Task: estimate the r2SCAN result for Cu2CrScO4 (space group C2/m) (remark: doubtful).
Answer: effective mass of electrons 1.37 m₀

Q: What does rev-vdW-DF2 give for Au2CdGeSeSTe2 (space group Cm)?
A: The V/N is 28.1 Å3/atom.

Q: What does PBEsol give for TiNbVBi (space group I4/mmm) (under biaxial strain of -1% in the (100) plane)?
A: The lowest zone-centre optic mode frequency (negative when imaginary) is 73.78 cm^-1.

Task: estimate the r2SCAN result for MgIn2SeS3 (space group P1) (+2.4% axial strain in the [100] direction).
Answer: calculated minimum direct band gap 2.216 eV